First-principles data

[r²SCAN] Ti4Co5In [P4/mmm]: states at the Fermi level = 0.44 per eV per atom
[r²SCAN] YVB4 [Pbam, No. 55]: states at the Fermi level = 0.18 per eV per atom
[r²SCAN+rVV10] NdTe3 [Cmcm]: states at the Fermi level = 0.20 per eV per atom
[r²SCAN] ZrAuZn [P-6m2, No. 187]: states at the Fermi level = 0.53 per eV per atom
[r²SCAN] Ba2Pd4Ge3Sb [P-4m2, No. 115]: states at the Fermi level = 0.52 per eV per atom
[r²SCAN] CeBePuN3 [P2_1/m, No. 11]: states at the Fermi level = 0.77 per eV per atom
[r²SCAN] FePt2Cu [P4/mmm]: states at the Fermi level = 0.52 per eV per atom
[r²SCAN] Ru2Rh [Cmcm, No. 63]: states at the Fermi level = 0.83 per eV per atom
[r²SCAN] Ca3Pd4Sn4 [Immm, No. 71]: states at the Fermi level = 0.47 per eV per atom
[r²SCAN] Y2Au3In [Fmmm]: states at the Fermi level = 0.49 per eV per atom
[r²SCAN] ScPt2Si [Cmcm, No. 63]: states at the Fermi level = 0.25 per eV per atom
[r²SCAN] Co2Rh3Ir4 [C2/m, No. 12]: states at the Fermi level = 1.05 per eV per atom
[r²SCAN] TiNbSi2Sb2 [P4mm, No. 99]: states at the Fermi level = 0.31 per eV per atom
[r²SCAN+rVV10] La3P2 [R-3m, No. 166]: states at the Fermi level = 0.36 per eV per atom
[r²SCAN] HfMnAu6 [C2/m]: states at the Fermi level = 0.33 per eV per atom
[r²SCAN] SmCdGa [P-62m, No. 189]: states at the Fermi level = 0.13 per eV per atom